Simulation summary

Experiment gives Mo on MoO3 a Schottky barrier for electrons of 0.19 eV (oxide or sulphide film on metal contact, Schottky emission I-V-T). Within r2SCAN+rVV10 with HSE06 band edges, bcc Mo(110) on orthorhombic MoO₃(100) (remark: this method failed a lab check: a barrier's change between two metals on one substrate) is found to have a ΦBn of 0.139 eV and a ΦBp of 3.06 eV.
Fm-3m TaN(100) on P4/nmm NdOBr(001) was studied in r2SCAN+rVV10 with HSE06 band edges (remark: this method failed a lab check: a barrier's change between two metals on one substrate; 4f levels left out), where its ΦBn equals 0.641 eV and its ΦBp equals 4.85 eV.
fcc Ag(111) on cubic K₂Pt(111) was studied in r2SCAN+rVV10 with HSE06 band edges (remark: this method failed a lab check: a barrier's change between two metals on one substrate), where its ΦBn equals 0.116 eV and its ΦBp equals 1.71 eV.
Within r2SCAN with HSE06 band edges, the interface between Mo₃Si and InAs(110) (remark: this method failed a lab check: a barrier's change between two contacts on one III–V crystal; this method failed a lab check: a barrier's change between two nitrides or other such compounds on Si or Ge) is found to have a ΦBn of -0.607 eV and a ΦBp of 0.857 eV.
Within r2SCAN+rVV10 with HSE06 band edges, D03 LaMg₃(111) on α-ThSiO₄(110) (remark: this method failed a lab check: a barrier's change between two metals on one substrate) is found to have a ΦBn of 1.28 eV and a ΦBp of 5.53 eV.
Within r2SCAN+rVV10 with HSE06 band edges, hexagonal LaCu₂(10-11) on cubic GaAs(110) (remark: this method failed a lab check: a barrier's change between two metals on one substrate) is found to have a ΦBn of 0.728 eV and a ΦBp of 0.578 eV.
monoclinic Ni₅Ge₃(001) on cubic BP(111)B was studied in r2SCAN+rVV10 with HSE06 band edges (remark: this method failed a lab check: a barrier's change between two metals on one substrate), where its ΦBn equals 1.51 eV and its ΦBp equals 0.439 eV.
Pbcn Mo2C(010) on P63mc AlN(10-10) was studied in r2SCAN+rVV10 with HSE06 band edges (remark: this method failed a lab check: a barrier's change between two metals on one substrate), where its ΦBn equals 2.45 eV and its ΦBp equals 3.19 eV.
Within r2SCAN+rVV10 with HSE06 band edges, hexagonal NbAu₂(10-10) on orthorhombic Al₂TiO₅(010) (remark: this method failed a lab check: a barrier's change between two metals on one substrate) is found to have a ΦBn of 0.567 eV and a ΦBp of 4.15 eV.
Within r2SCAN+rVV10 with HSE06 band edges, bcc Ta(110) on wurtz-stannite Cu₂MgSiS₄(110) (remark: this method failed a lab check: a barrier's change between two metals on one substrate) is found to have a ΦBn of 1.37 eV and a ΦBp of 1.74 eV.
Within r2SCAN+rVV10 with HSE06 band edges, Fd-3m LaMg2(110) on R-3m RbNdSe2(10-14) (remark: this method failed a lab check: a barrier's change between two metals on one substrate; 4f levels left out) is found to have a ΦBn of 0.258 eV and a ΦBp of 2.25 eV.
Within r2SCAN+rVV10 with HSE06 band edges, cubic YP(100) on tetragonal Rb₂HgO₂(001), coincidence cell 2 (remark: this method failed a lab check: a barrier's change between two metals on one substrate) is found to have a ΦBn of 2.59 eV and a ΦBp of 0.806 eV.
When TiN on GaAs is measured, the Schottky barrier for electrons is 0.83 eV (n-type). the interface between TiN and GaAs(110) was studied in r2SCAN with HSE06 band edges (remark: this method failed a lab check: a barrier's change between two contacts on one III–V crystal; this method failed a lab check: a barrier's change between two nitrides or other such compounds on Si or Ge), where its ΦBn equals 0.435 eV and its ΦBp equals 0.791 eV.
Within r2SCAN+rVV10 with HSE06 band edges, hexagonal MnSb(10-11) on tetragonal PrOBr(001) (remark: this method failed a lab check: a barrier's change between two metals on one substrate; 4f levels left out) is found to have a ΦBn of 0.976 eV and a ΦBp of 4.40 eV.
Within r2SCAN+rVV10 with HSE06 band edges, tetragonal Ir₃Si(101) on monoclinic Y₂Si₂O₇(110) (remark: this method failed a lab check: a barrier's change between two metals on one substrate) is found to have a ΦBn of 2.97 eV and a ΦBp of 3.64 eV.
Within r2SCAN+rVV10 with HSE06 band edges, B2 TiRe(110) on tetragonal AgInSe₂(110) (remark: this method failed a lab check: a barrier's change between two metals on one substrate) is found to have a ΦBn of -0.402 eV and a ΦBp of 1.28 eV.